Computed values

- Sc2TiN3 in Cmcm: SevenNet-0 (machine-learned potential) highest zone-centre vibration of the computed cell 499.6 cm⁻¹, energy relative to the I4/mmm order -0.795 meV/atom
- Ga4Ge4Te3S in Pm: rev-vdW-DF2 (remark: doubtful: the gap is so narrow that the bands may be inverted) hole mass (harmonic mean over directions) 0.244 m_e